When F<sub>6</sub>GeKRb (P312, #149) is calculated with PBE0, the volume is 19.7 A^3/atom. When Fe<sub>2</sub>MgO<sub>9</sub>Sr<sub>3</sub> (P-3m1, #164) (-3% isotropic strain within the (0001) plane) is calculated with SOGGA11 (remark: doubtful), the electron band mass is 2.20 m_0. We ran hybrid DFT (HSE06) on Au<sub>4</sub>Ti (I4/m, #87) (ε_[110] = -3%, uniaxial) and found that its calculated band gap is 0.00 eV. When Mo<sub>2</sub>O<sub>8</sub>Zr (C2/m, #12) (+1.6% axial strain along [001] at fixed cross-section) is calculated with HSE06+D3(BJ), the calculated minimum direct energy gap is 4.452 eV.